Calculated properties

With HSE06 on r2SCAN geometries, we obtain for a Zn atom (neighbours O at 1.87, 1.93, 1.97 and 2.10 Å; nearest metal Zn at 2.85 Å; 2.47 Å from the defect) at an O vacancy (charge +2; the missing O was bonded to 2 Ga and 2 Zn; nearest metals Ga at 2.2 Å, Zn at 2.4 Å, Zn at 2.5 Å, Ga at 2.6 Å and Ga at 3.2 Å) in amorphous Ga-Zn mixed oxide with a molar Ga-to-Zn ratio of 1:1 (remark: such values missed their lab check; a learned potential made the glass) a QCC C_Q for Zn-67 of 24.2 MHz and an EFG asymmetry parameter η of 0.81. With HSE06 on r2SCAN geometries, we obtain for an O atom (bonded to 2 In and 2 Zn; 2.88 Å from the defect) at an O vacancy with one H 3.8 Å away (charge -1; as H on metal; the missing O was bonded to 1 Ga and 2 Zn; the metals nearest to the vacant site are In at 1.6 Å, In at 1.8 Å, Zn at 1.9 Å, Zn at 3.5 Å and In at 3.6 Å) in amorphous phase of In-Ga-Zn-O with 5:1:3 cation stoichiometry (remark: such values missed their lab check; a learned potential made the glass; it may ionize in a larger cell; metals trap two of the electrons, and in HSE06 such forms are almost never as stable as charge +1) an electric quadrupole coupling constant C_Q of the O-17 nucleus of 1.97 MHz. Calculations on an ordered alloy formed by replacing 1 out of every 8 N atoms with Te in AlN (space group No. 186) (wurtzite, charge-neutral Al8N7Te supercell, space group P3m1, uniaxial tension along [0001], other stress components relaxed) with RPBE (remark: not checked against measurements; the structure may change to another form before the highest stress; earlier instabilities weren't tested; the guest probably rearranges at a first, lower peak) yield an ideal tensile strength (a later, higher peak of the true stress) of 20.3 GPa. With r2SCAN + T-matrix and Boltzmann transport, we obtain for Cr on Ga's site in alpha-Ga2O3 (space group R-3c) (neutral, 3 unpaired electrons, 1e20 defects/cm³, averaged over directions) (remark: this method missed its lab check; leaves out scattering by the defect's spin or reorientation) a κ_L reduction at room temperature of 2.0 % and an increase in thermal resistivity at room temperature of 1.2 m K/kW. With ωB97X-D3(BJ), we obtain for the gas-phase NiCl2···GeH4 adduct formed prior to ligand exchange to NiHCl and GeH3Cl (spin triplet) a nickel–chlorine distance for the bond that the reaction cleaves of 2.11 Å, a Ni-Cl Mayer bond order (bond broken by the reaction) of 1.02, a germanium–hydrogen distance for the bond that the reaction cleaves of 1.59 Å, a Ge-H Mayer bond order (bond broken by the reaction) of 0.67, a r_Ni–H (bond formed during the reaction) of 1.78 Å and a Mayer bond order of the Ni–H bond formed in the reaction of 0.30. Calculations on a gain peak (mostly the Si-H stretch of SiH3 bonded to Si; the highest in wavenumber of 3 such) in the infrared difference spectrum (after less before, reacting groups only, field normal to the surface, 20 cm-1 line width) of the step Si2H6(g) → Si2H5* + H* (at neighbouring atoms of two dimers in one row (bare Si and bare Ge)) on bare Si(001) slab with the (2×1) reconstruction (2.4 nm² supercell) with r2SCAN+rVV10 (remark: not checked against measurements; the product may have lower forms) yield an IR band strength gained per cell, quoted for a single line with the same peak height of 51 km/mol. With PBEsol on r2SCAN geometries, we obtain for S on Ru's site at the coherent twin boundary on (111) in Ru (space group Fm-3m) (remark: not checked against measurements; the reference site may not be converged; a lower structure may be missing) a segregation energy at the site closest to the fault plane (negative = bound) of 0.187 eV and a minimum segregation energy among sites near the fault, negative if attractive of -0.073 eV. With HSE06, we obtain for a La(Hf)-Zr(Hf) pair in monoclinic HfO2 (charge 0, spin 1/2, about C1 symmetry, nucleus: Hf with 7 O at 2.03 to 2.22 Å, 3.12 Å from the atom with the most spin) a ∫(ρ↑ − ρ↓) dV over the atom's Voronoi cell of -0.004 electrons and a d-projected spin magnetization within the atom's PAW sphere of -0.003 electrons. Calculations on an O atom (bonded to 3 Ga; 3.43 Å from the defect) at interstitial H (charge +1; as a hydroxyl; nearest metals Ga at 2.4 Å, Ga at 2.4 Å, Ga at 2.8 Å, Zn at 3.0 Å and Ga at 3.1 Å) in amorphous phase of In-Ga-Zn-O with 1:4:1 cation stoichiometry with HSE06 on r2SCAN geometries (remark: such values missed their lab check; a learned potential made the glass) yield an electric quadrupole coupling constant C_Q of the O-17 nucleus of 6.35 MHz. With r2SCAN, we obtain for an extra F atom in amorphous Ta50N32O18 (mean over cells) (remark: not checked against measurements; a site's energy may be too low, if the glass itself settled; a cell of the glass isn't fully settled; a most stable site has a host atom moved to another place, and a lower one may have been missed; a learned potential made the glass) a zero-point shift in the most-stable-site solution energy relative to F2(g) of 0.03 eV. Calculations on interstitial Cl in amorphous InGaZnO4 (cooled at 270 K/ps) (at a site where it rests at charge -1 as a chloride ion, with Cl bonded to In at 2.53 Å, In at 2.71 Å, Fermi level at the conduction band minimum, against ½Cl2) with HISS (remark: a learned potential made the glass; not checked against measurements; one site in one model) yield a defect formation energy, q = -1 of -2.27 eV. With r2SCAN-D4//ωB97X-D3(BJ), we obtain for the product complex of the gas-phase reaction Hf(CH3O)(MeCp)2(CH3) + HOSiH2OSiH2OH → Hf(OSiH2OSiH2OH)(CH3O)(MeCp)(CH3) + MeCpH (singlet; path: direct proton transfer from the second OH; second reactant: a molecular model of a pair of neighbouring silanols; surface modeled: silica; MeCpH: 1-methylcyclopentadiene) (remark: not checked against measurements) a H_rel (298 K, separated reactants as zero) of -80.3 kJ/mol. With r2SCAN-D4//ωB97X-D3(BJ), we obtain for the gas-phase dissociation MgPhCl → MgPh + Cl (remark: not checked against measurements) a bond dissociation energy at 0 K of 4.78 eV. With r2SCAN molecular dynamics, we obtain for one impact of a neutral 25 eV Ar atom on α-quartz SiO2(0001) bearing 9.7 nm⁻² geminal silanols, OH-to-Cl exchanged at 6.3 nm⁻² (0° incidence, aim 0.1 Å from the highest Si atom, line of flight 1.97 Å from Cl at +2.7 Å and 1.32 Å from H at +1.7 Å relative to the top, T_slab = 0 K) (remark: the total energy wasn't well conserved; one trajectory, not a mean) a peak recoil kinetic energy of any single Si atom in the slab of 1.68 eV, a peak recoil kinetic energy of any single O atom in the slab of 3.18 eV, a peak recoil kinetic energy of any single Cl atom in the slab of 14.45 eV and a peak recoil kinetic energy of any single H atom in the slab of 0.34 eV. With r2SCAN+rVV10, we obtain for F-substituted SrO-terminated tetragonal SrTiO3(001), initially bare, with 5.0 O per nm² each swapped for 2 F (surface unit cell of 1.21 nm²) (remark: a rebuilt layer, which a real surface needn't reach; from a provisional projection) a ⟨ICOHP⟩ of intact Ti–O back bonds, before modification, surface Ti sites taking up 1 added F of -4.44 eV and a ⟨ICOHP⟩ of intact Ti–O backbonds, after modification, surface Ti with 1 added F of -4.87 eV. With r2SCAN+rVV10//rev-vdW-DF2, we obtain for adsorbed NH2 on the Al/Ru-terminated (110) surface of RuAl (1.01 nm² surface supercell) (remark: not checked against measurements; the slab's lower magnetic state isn't used) an average formation energy per adsorbate at a coverage of 1.0 nm⁻², relative to gas-phase NH3 and H2 of -0.73 eV, an average formation energy per adsorbate at a coverage of 3.9 nm⁻², relative to gas-phase NH3 and H2 of -0.61 eV, an average formation energy per adsorbate at a coverage of 5.9 nm⁻², relative to gas-phase NH3 and H2 of -0.57 eV, an average formation energy per adsorbate at a coverage of 7.9 nm⁻², relative to gas-phase NH3 and H2 of -0.52 eV, an average formation energy per adsorbate at a coverage of 9.9 nm⁻², relative to gas-phase NH3 and H2 of -0.47 eV and an average formation energy per adsorbate at a coverage of 11.8 nm⁻², relative to gas-phase NH3 and H2 of -0.43 eV.